{"formula": "In3Al3P2Sb4", "sg": "P1", "case": "neutral P vacancy (next to 3 Al and 1 In), 24-atom cell, from the pure elements", "xc": "LDA", "remark": "doubtful: it includes the strain energy of another functional's geometry", "defect formation enthalpy ΔHf [eV]": 2.9}
{"formula": "CsKPdH2", "sg": "I4mm", "case": "neutral K-on-Cs antisite, 25-atom cell, from the pure elements", "xc": "HSE06", "defect formation enthalpy ΔHf [eV]": -0.1}
{"formula": "BiPt2Sn", "sg": "P-6m2", "case": "neutral antisite Bi on the Pt sublattice, 32-atom supercell, referenced to the pure elements", "xc": "HSE06", "remark": "doubtful: it includes the strain energy of another functional's geometry", "defect formation enthalpy ΔHf [eV]": 2.8}
{"formula": "Fe3Ir", "sg": "Fm-3m", "case": "neutral Fe vacancy (next to 8 Fe), Ir-rich environment, 32 atoms per supercell", "xc": "mBEEF", "remark": "doubtful: it includes the strain energy of another functional's geometry", "defect formation enthalpy ΔHf [eV]": 1.6}
{"formula": "Cu4P2Sc", "sg": "P42/mnm", "case": "neutral P vacancy, 28-atom supercell, referenced to the pure elements", "xc": "r2SCAN+D3(BJ)-ATM", "remark": "doubtful: it includes the strain energy of another functional's geometry", "defect formation enthalpy ΔHf [eV]": 2.6}
{"formula": "HfTaC2", "sg": "R-3m", "case": "neutral Ta-on-Hf antisite, 28-atom cell, from the pure elements", "xc": "WC", "remark": "doubtful: it includes the strain energy of another functional's geometry", "defect formation enthalpy ΔHf [eV]": 0.9}
{"formula": "Al4LaPd2Ru", "sg": "R-3m", "case": "neutral antisite Pd on the Al sublattice (13-fold site), 32-atom supercell, referenced to the pure elements", "xc": "HSE06", "remark": "doubtful: it includes the strain energy of another functional's geometry", "defect formation enthalpy ΔHf [eV]": 1.3}
{"formula": "Ag9In4", "sg": "P-43m", "case": "neutral Ag-on-In antisite (9-fold site), 52-atom cell, Ag-rich", "xc": "PET-OMat-S (machine-learned potential)", "defect formation enthalpy ΔHf [eV]": -0.1}
{"formula": "AlCrPt2", "sg": "P4/mmm", "case": "neutral Cr vacancy, 32-atom supercell, referenced to the pure elements", "xc": "r2SCAN+rVV10", "defect formation enthalpy ΔHf [eV]": 1.1}
{"formula": "ordered Ge0.4Si0.6", "sg": "I-4m2", "case": "neutral Si vacancy (site 2 of 3), Ge-rich environment, 30 atoms per supercell", "xc": "r2SCAN", "defect formation enthalpy ΔHf [eV]": 3.9}
{"formula": "GdNaS2", "sg": "R-3m", "case": "neutral Na vacancy, 28-atom supercell, referenced to the pure elements", "xc": "HSE06", "remark": "doubtful: it includes the strain energy of another functional's geometry", "defect formation enthalpy ΔHf [eV]": 4.1}
{"formula": "WSn3S5Se3", "sg": "Cm", "case": "neutral W interstitial, 24-atom cell, from the pure elements", "xc": "r2SCAN+SOC", "remark": "doubtful: it includes the strain energy of another functional's geometry", "defect formation enthalpy ΔHf [eV]": -0.2}
{"formula": "dhcp Al", "sg": "P63/mmc", "case": "neutral vacancy (site 1 of 2), 36-atom supercell, referenced to the pure elements", "xc": "PBEsol", "defect formation enthalpy ΔHf [eV]": 0.8}
{"formula": "Ir7Cu", "sg": "Fm-3m", "case": "neutral Ir-on-Cu antisite, 32-atom cell, Ir-rich", "xc": "MACE-MPA-0 (machine-learned potential)", "defect formation enthalpy ΔHf [eV]": -0.2}
{"formula": "Sc2SrTe4", "sg": "P21/m", "case": "neutral Te vacancy (next to 4 Sc), 28-atom supercell, referenced to the pure elements", "xc": "PET-OMat-S (machine-learned potential)", "defect formation enthalpy ΔHf [eV]": 3.1}
{"formula": "Al4NP3", "sg": "Amm2", "case": "neutral P vacancy (site 1 of 2), 32-atom supercell, referenced to the pure elements", "xc": "mBEEF", "remark": "doubtful: it includes the strain energy of another functional's geometry", "defect formation enthalpy ΔHf [eV]": 3.3}
{"formula": "GeLi2MgTe4", "sg": "I-4", "case": "neutral Li vacancy (site 2 of 2), 32-atom supercell, referenced to the pure elements", "xc": "HSE06", "remark": "doubtful: it includes the strain energy of another functional's geometry", "defect formation enthalpy ΔHf [eV]": 3.1}
{"formula": "Ge3Ir6SiY", "sg": "P-6m2", "case": "neutral native Ir interstitial, 33-atom supercell, referenced to the pure elements", "xc": "PBEsol", "defect formation enthalpy ΔHf [eV]": 4.0}
{"formula": "Au2ORb4", "sg": "C2/m", "case": "neutral Au vacancy, 35-atom supercell, referenced to the pure elements", "xc": "optB88-vdW", "remark": "doubtful: it includes the strain energy of another functional's geometry", "defect formation enthalpy ΔHf [eV]": 0.7}
{"formula": "MoSi2Zr2", "sg": "P4/mbm", "case": "neutral Si vacancy, 30-atom supercell, referenced to the pure elements", "xc": "SevenNet-0 (machine-learned potential)", "defect formation enthalpy ΔHf [eV]": 2.8}
{"formula": "COZr4", "sg": "Pnc2", "case": "neutral Zr vacancy (next to 1 C and 2 O), 24-atom supercell, referenced to the pure elements", "xc": "optPBE-vdW", "remark": "doubtful: it includes the strain energy of another functional's geometry", "defect formation enthalpy ΔHf [eV]": 2.9}
{"formula": "ordered TiV4Ge0.5Si2.5", "sg": "P1", "case": "neutral H interstitial, 32-atom supercell, referenced to the pure elements", "xc": "LDA", "remark": "doubtful: it includes the strain energy of another functional's geometry", "defect formation enthalpy ΔHf [eV]": -0.7}
{"formula": "Hf4Zr2C3N3", "sg": "Pmm2", "case": "neutral Zr vacancy (site 2 of 2), 24-atom cell, from the pure elements", "xc": "PET-OMat-S (machine-learned potential)", "defect formation enthalpy ΔHf [eV]": 4.4}
{"formula": "MgCdZn2O4", "sg": "Cmmm", "case": "neutral Cd vacancy, 32-atom cell, from the pure elements", "xc": "HSE06", "remark": "doubtful: it includes the strain energy of another functional's geometry", "defect formation enthalpy ΔHf [eV]": 5.2}
{"formula": "ordered LiIn0.5Al0.5Se2", "sg": "I-42m", "case": "neutral antisite Al on the In sublattice, 40-atom supercell, referenced to the pure elements", "xc": "PET-OMat-S (machine-learned potential)", "defect formation enthalpy ΔHf [eV]": -0.7}
{"formula": "In3GaAl4N8", "sg": "P3m1", "case": "neutral Li interstitial, 48-atom cell, from the pure elements", "xc": "PBEsol", "defect formation enthalpy ΔHf [eV]": 1.5}
{"formula": "ordered Hf0.75Zr0.25O2", "sg": "P-42m", "case": "neutral O vacancy (4-fold site), 24-atom supercell, referenced to the pure elements", "xc": "r2SCAN", "defect formation enthalpy ΔHf [eV]": 6.5}
{"formula": "Ti4Fe3Pd", "sg": "P4/mmm", "case": "neutral Fe vacancy (site 3 of 3), 32-atom cell, from the pure elements", "xc": "TM", "remark": "doubtful: it includes the strain energy of another functional's geometry", "defect formation enthalpy ΔHf [eV]": 1.7}
{"formula": "Al2C2NbZr3", "sg": "P3m1", "case": "neutral Al vacancy (next to 6 Al, 3 Nb and 3 Zr), 32-atom supercell, referenced to the pure elements", "xc": "PET-MAD-S 1.6 (machine-learned potential)", "defect formation enthalpy ΔHf [eV]": 2.9}
{"formula": "InMnVF6", "sg": "P312", "case": "neutral O interstitial, 27-atom cell, from the pure elements", "xc": "PBEsol", "defect formation enthalpy ΔHf [eV]": -2.5}
{"formula": "C5MoTiZr3", "sg": "Cm", "case": "neutral antisite Mo on the Zr sublattice (site 1 of 3), 30-atom supercell, referenced to the pure elements", "xc": "HSE06", "remark": "doubtful: it includes the strain energy of another functional's geometry", "defect formation enthalpy ΔHf [eV]": 2.3}
{"formula": "AlGa2N2P", "sg": "Imm2", "case": "neutral antisite Al on the P sublattice, 30-atom supercell, referenced to the pure elements", "xc": "LAK", "remark": "doubtful: it includes the strain energy of another functional's geometry", "defect formation enthalpy ΔHf [eV]": 3.6}